First-principles data

Hf3NbO8 (#25)
functional: SevenNet-l3i5 (machine-learned potential)
remark: without LO-TO splitting
top optical phonon: 680 cm-1

AuCuSnBi (P2/m), +1.6% uniaxial strain along [010]
functional: MACE-MPA-0 (machine-learned potential)
energy relative to the unstrained cell: 0.776 meV/atom
uniaxial stress, positive in tension: 0.685 GPa